| crystal | space group | case | theory | (001) surface energy γ for the lowest-energy termination at the sulfur-rich limit [J m⁻²] | work function Φ of the lowest-energy (001) surface termination at the S-rich limit [eV] |
|---|---|---|---|---|---|
| Hf₃C₂S | P6₃/mmc, #194 | face: (0 0 1), rich: S | DFT-r2SCAN | 0.78 | 6.57 |